Simulation summary

Calculations on a 3-atom Cu cluster on bare Si0.5Ge0.5(100), with buckled dimers (p(2×2)) (lowest form found, unreacted with the surface) with rev-vdW-DF2 (remark: the same calculation in r2SCAN+rVV10 missed its lab check; an atom lies within the surface) yield a dissociation energy for loss of one atom as an isolated adatom of 0.55 eV.
With GGA-PBEsol, we obtain for Ti 3-mer on Si(111) with a complete CH3 termination of one CH3 on every top Si atom (lowest-energy structure found, unreacted with the surface) (remark: the same calculation in r2SCAN+rVV10 missed its lab check; an atom lies within the surface; may include a change of the surface itself; includes the cost of raising sunken adatoms to the surface; rests on an intact structure that is metastable against reacting with the surface) a dissociation energy for loss of one atom as an isolated adatom of -1.62 eV.